crystal & symmetry & system & theory & total magnetic moment per atom [μ_B/atom] \\
\hline
FeCo2Ga3 & P4/mmm & +3% biaxial strain in the (001) plane, other dimensions held & DFT (r2SCAN) & 0.56 \\